First-principles data

Task: estimate the r2SCAN+rVV10 with HSE06 band edges result for Si$_{2}$CN$_{4}$(100) deposited on La$_{2}$SiO$_{5}$(010).
Answer: valence-band edge of Si$_{2}$CN$_{4}$ above that of La$_{2}$SiO$_{5}$ 0.76 eV and conduction-band edge of Si$_{2}$CN$_{4}$ above that of La$_{2}$SiO$_{5}$ 0.29 eV

Task: estimate the HSE06 result for AlAs(110) deposited on AlInAs$_{2}$(112) [zincblende (110)] (remark: not checked against measurements).
Answer: valence-band edge of AlAs above that of AlInAs$_{2}$ -0.48 eV and conduction-band edge of AlAs above that of AlInAs$_{2}$ 0.08 eV

Q: What does r2SCAN+rVV10 with HSE06 band edges give for F-43m DyNiSb(110) on Pnma GeS(100) (remark: 4f levels left out)?
A: The valence-band edge of DyNiSb above that of GeS is 0.90 eV and the conduction-band edge of DyNiSb above that of GeS is -0.35 eV.

Task: estimate the HSE06 result for cubic CdS(110) deposited on AlInAs$_{2}$(112) [zincblende (110)], fit 2 (remark: not checked against measurements).
Answer: valence-band edge of CdS above that of AlInAs$_{2}$ -1.30 eV and conduction-band edge of CdS above that of AlInAs$_{2}$ -0.60 eV

Q: What does r2SCAN+rVV10 with HSE06 band edges give for Bi$_{2}$Se$_{3}$O$_{10}$(11$\bar{1}$) deposited on LiTaO$_{3}$(11$\bar{2}$0)?
A: The valence-band edge of Bi$_{2}$Se$_{3}$O$_{10}$ above that of LiTaO$_{3}$ is 0.38 eV.

Task: estimate the r2SCAN+rVV10 with HSE06 band edges result for ZnSe(100) deposited on PrOBr(001) (remark: 4f levels left out).
Answer: valence-band edge of ZnSe above that of PrOBr 2.05 eV and conduction-band edge of ZnSe above that of PrOBr -0.99 eV

Task: estimate the r2SCAN+rVV10 with HSE06 band edges result for CuGaSe$_{2}$(101) deposited on InGaAs$_{2}$(100) [zincblende (110)].
Answer: valence-band edge of CuGaSe$_{2}$ above that of InGaAs$_{2}$ -0.38 eV and conduction-band edge of CuGaSe$_{2}$ above that of InGaAs$_{2}$ 0.42 eV

Task: estimate the r2SCAN+rVV10 with HSE06 band edges result for InGaP$_{2}$(100) [zincblende (110)] deposited on AlInAs$_{2}$(100) [zincblende (110)] (remark: not checked against measurements).
Answer: valence-band edge of InGaP$_{2}$ above that of AlInAs$_{2}$ -0.24 eV and conduction-band edge of InGaP$_{2}$ above that of AlInAs$_{2}$ 0.14 eV